Compound	Symmetry	Case	Theory	Calculated band gap [eV]
Gd2AgPtAl8Ge4	C2/m	-	PBEsol	0.00
AlPtZr	P-62m	[1-100] axis strained by -3%, remaining dimensions unchanged	HSE06	0.00